Computed values

With HSE06-D3//r2SCAN+rVV10, we obtain for W(NtBu)2(NMe2)2 adsorbed on bare α-quartz SiO2(0001), closed by siloxane bridges (molecularly adsorbed at 0.70 per nm²) (remark: not checked against measurements) an E_slab+ads − E_slab − E_ads,free of -0.93 eV.